Simulation summary

MACE-MPA-0+D3(BJ) (machine-learned potential) gives the (001) surface of LaLuO3 [Pnma] (11.6 Å film) an E_surf of 1.54 J/m².

DFT-PBE gives a WNb(010) slab [Cmme, orthorhombic] (4.6 Å slab) an average nearest-neighbour interatomic distance of 2.679 Å, a slab thickness between the outermost nuclei of 2.292 Å and a closest atom–atom distance of 2.555 Å.